First-principles data

Calculations on a neutral N vacancy defect (VN) (next to 1 Al and 3 Ga) in monoclinic InGa<sub>3</sub>Al<sub>2</sub>N<sub>6</sub> [No. 8] (24-atom supercell) with DFT (PBE) yield an average outward breathing displacement of the defect's nearest neighbours of -0.018 Å and a largest atomic shift in the host crystal of 0.088 Å.

With r2SCAN meta-GGA, we obtain for a neutral Ta antisite on the Nb site (TaNb) (site 2 of 2) in monoclinic ordered Ta<sub>0.5</sub>Nb<sub>0.5</sub>N [No. 8] (24-atom supercell) an average outward breathing displacement of the defect's nearest neighbours of -0.013 Å and a largest atomic shift in the host crystal of 0.014 Å.

Calculations on a neutral Sc-on-Al antisite in ScAlN2 [Pmn21] (32-atom cell) with DFT (PBE) yield an average outward breathing displacement of the defect's nearest neighbours of 0.142 Å and a largest atomic shift in the host crystal of 0.198 Å.

With DFT (PBEsol), we obtain for a neutral Hf vacancy in TiHf2Si6 [C222] (36-atom cell) an average outward breathing displacement of the defect's nearest neighbours of -0.052 Å and a largest atomic shift in the host crystal of 0.152 Å.

With r2SCAN meta-GGA, we obtain for a neutral Si antisite on the Sn site (SiSn) (site 1 of 4) in rhombohedral Sn<sub>2</sub>Si<sub>5</sub> [No. 160] (42-atom supercell) an average outward breathing displacement of the defect's nearest neighbours of -0.179 Å and a largest atomic shift in the host crystal of 0.180 Å.

Calculations on a neutral Si vacancy (site 2 of 2) in GeSi5N8 [I-4] (28-atom cell) with DFT-LDA yield an average outward breathing displacement of the defect's nearest neighbours of 0.191 Å and a largest atomic shift in the host crystal of 0.237 Å.

With DFT (PBEsol), we obtain for a neutral Rb vacancy defect (VRb) in tetragonal Rb<sub>2</sub>CaZnF<sub>6</sub> [No. 123] (30-atom supercell) an average outward breathing displacement of the defect's nearest neighbours of 0.108 Å and a largest atomic shift in the host crystal of 0.210 Å.

Calculations on a neutral Ga antisite on the Al site (GaAl) (site 2 of 4) in monoclinic ordered Ga<sub>0.5</sub>Al<sub>0.5</sub>N [No. 6] (32-atom supercell) with DFT (PBEsol) yield an average outward breathing displacement of the defect's nearest neighbours of 0.045 Å and a largest atomic shift in the host crystal of 0.051 Å.